Computed values

ordered Mg0.5Cd0.5Te [P-4m2], uniaxial [001] strain of -1.6%; DFT-PBEsol (remark: doubtful: the differences between the cells may be largely numerical noise or rounding); frequency of the lowest Γ-point optical mode (negative values denote imaginary frequencies): 47.83 cm-1
TiTaCN [P4/mmm]; PET-MAD-S 1.6 (machine-learned potential); frequency of the lowest Γ-point optical mode (negative values denote imaginary frequencies): 128.8 cm-1
Sn3SSeTe [P3m1]; DFT-PBEsol; frequency of the lowest Γ-point optical mode (negative values denote imaginary frequencies): 34.37 cm-1
InAlAsP [Pmn21], on the lattice of InGaAsP; PET-OMat-S (machine-learned potential); frequency of the lowest Γ-point optical mode (negative values denote imaginary frequencies): 64.61 cm-1
GaP [R-3m]; PBE+D3(BJ); frequency of the lowest Γ-point optical mode (negative values denote imaginary frequencies): 67.41 cm-1
Ga2B3N3Sb2 [Cm]; PET-MAD-S 1.6 (machine-learned potential); frequency of the lowest Γ-point optical mode (negative values denote imaginary frequencies): -423.5 cm-1
InGaNAs [P3m1]; PBE+D3; frequency of the lowest Γ-point optical mode (negative values denote imaginary frequencies): 54.08 cm-1
Na3As-type trisodium antimonide; WC; frequency of the lowest Γ-point optical mode (negative values denote imaginary frequencies): 50.32 cm-1
YCuTe2 (yttrium copper telluride) [P3m1], ε_biax = +2.4% in the (10-10) plane, all other strains zero; DFT-PBEsol; frequency of the lowest Γ-point optical mode (negative values denote imaginary frequencies): 63.65 cm-1
Ru2MoNi [P2/m]; PET-OMat-S (machine-learned potential); frequency of the lowest Γ-point optical mode (negative values denote imaginary frequencies): -149.2 cm-1
TaP (tantalum monophosphide) [I41md]; DFT (LDA); frequency of the lowest Γ-point optical mode (negative values denote imaginary frequencies): 144.3 cm-1
BAlAsBi [P3m1], cell parameters taken from BAlAsSb; DFT (LDA); frequency of the lowest Γ-point optical mode (negative values denote imaginary frequencies): 23.37 cm-1
chalcopyrite BeSnAs2 [I-42d]; DFT-r2SCAN; frequency of the lowest Γ-point optical mode (negative values denote imaginary frequencies): 83.79 cm-1
ordered Cd0.5Hg0.5S [P-4m2], uniaxial ε_[110] = +2%, ε⊥ = 0; DFT-PBEsol; frequency of the lowest Γ-point optical mode (negative values denote imaginary frequencies): 36.57 cm-1
InGaPSb [Pmm2], under biaxial strain of -2.4% in the (001) plane; PET-OMAD-S+D3(BJ) (machine-learned potential); frequency of the lowest Γ-point optical mode (negative values denote imaginary frequencies): 47.44 cm-1
ordered Ge0.25Si0.75 [P-6m2]; PET-OMAD-S (machine-learned potential); frequency of the lowest Γ-point optical mode (negative values denote imaginary frequencies): 59.12 cm-1
B6N5Sb [Cm]; GFN1-xTB (tight binding) (remark: doubtful: it relaxed to a cell whose proportions differ from the given one's by over 8%); frequency of the lowest Γ-point optical mode (negative values denote imaginary frequencies): 13.94 cm-1
AlBO3 (aluminium orthoborate) [R-3c], cell parameters taken from ScBO3; DFT-PBEsol; frequency of the lowest Γ-point optical mode (negative values denote imaginary frequencies): -81.93 cm-1; orientationally averaged electronic relative permittivity εr,∞: 3.387; long-wavelength index of refraction (isotropic average): 1.840; refractive index difference ne − no: -0.102
W-Ni compound W2Ni [Fm-3m]; EAM (force field); frequency of the lowest Γ-point optical mode (negative values denote imaginary frequencies): 150.5 cm-1
RuNiSi2 (ruthenium nickel silicide) [P4/mmm], under 1.5 GPa; DFT-PBEsol; frequency of the lowest Γ-point optical mode (negative values denote imaginary frequencies): 130.1 cm-1
BaZr2O5 (barium zirconium oxide) [C2/m]; SevenNet-0+D3(BJ) (machine-learned potential); frequency of the lowest Γ-point optical mode (negative values denote imaginary frequencies): 20.49 cm-1
Sn3P4 (tin phosphide) [P63/m]; PET-MAD-S 1.6 (machine-learned potential); frequency of the lowest Γ-point optical mode (negative values denote imaginary frequencies): -91.10 cm-1
ZrTaSiGe [Pm]; PET-MAD-S 1.6 (machine-learned potential); frequency of the lowest Γ-point optical mode (negative values denote imaginary frequencies): 93.67 cm-1
chalcopyrite AGS [I-42d]; DFT-PBE; frequency of the lowest Γ-point optical mode (negative values denote imaginary frequencies): 35.12 cm-1
Ga2AlN3 (gallium aluminum nitride) [P63mc]; DFT-PBEsol; frequency of the lowest Γ-point optical mode (negative values denote imaginary frequencies): 79.80 cm-1; orientationally averaged electronic relative permittivity εr,∞: 5.345; long-wavelength index of refraction (isotropic average): 2.312
Hf-Ag compound HfAg [P4/nmm]; DFT-PBEsol; frequency of the lowest Γ-point optical mode (negative values denote imaginary frequencies): 120.7 cm-1
Mo-Ru-Al compound MoRu2Al [Fm-3m]; DFT-PBE; frequency of the lowest Γ-point optical mode (negative values denote imaginary frequencies): 134.2 cm-1
Co-Cu-Ni-Sn compound CoCuNiSn [F-43m]; PET-OMat-S (machine-learned potential); frequency of the lowest Γ-point optical mode (negative values denote imaginary frequencies): 143.6 cm-1
Co-Ni-Al compound Co2NiAl [Pmmm]; EAM (force field) (remark: doubtful: it relaxed to a cell whose proportions differ from the given one's by over 8%); frequency of the lowest Γ-point optical mode (negative values denote imaginary frequencies): 109.7 cm-1
Hf2ZrSe6 (hafnium zirconium selenide) [P-31m], under 6 GPa; DFT (LDA); frequency of the lowest Γ-point optical mode (negative values denote imaginary frequencies): 77.02 cm-1
Li12Ga4SO11 [Amm2]; PET-OMat-S (machine-learned potential); frequency of the lowest Γ-point optical mode (negative values denote imaginary frequencies): -69.66 cm-1
BaSrHf2O6 (barium strontium hafnium oxide) [Amm2]; MACE-MPA-0 (machine-learned potential); frequency of the lowest Γ-point optical mode (negative values denote imaginary frequencies): 54.37 cm-1